DFT results

[HISS] GaCuZr in Pnma, orthorhombic, (100) face, 9.7 Å film: calculated energy band gap = 0.00 eV
[HSE06] In4TeS3 in Fmm2: calculated energy band gap = 0.52 eV
[HSE06] Ba2CN2Br2 in C2/m: calculated energy band gap = 4.90 eV
[HISS+SOC] La2O3 in R-3c, rhombohedral: calculated energy band gap = 5.87 eV [observed: La2O3 (P-3m1): band gap 5.4 eV]